First-principles data

* SrCoO2F [P21]: HSE06 calculated minimum direct energy gap 4.41 eV, density ρ 5.24 g cm⁻³
* Sr3YRuO6 [R-3c]: HSE06 calculated minimum direct energy gap 1.98 eV